DFT results

Q: What does r2SCAN meta-GGA give for wurtzite AlN [P63mc] (remark: signs depend on the cell's orientation)?
A: The r51^ion is -0.50 pm/V.

Task: estimate the r2SCAN meta-GGA result for Al4CaBaO8 [#44] (remark: signs depend on the cell's orientation).
Answer: r33^ion -0.54 pm/V and r23^ion -0.01 pm/V